[MACE-MPA-0 (machine-learned potential)] zinc telluride in F4̄3m, (110) slab, 6.5 Å film: γ_surf = 0.21 J/m2 [observed: surface energy = 0.56 J/m² ((110) face, fracture energy, fracture experiments)]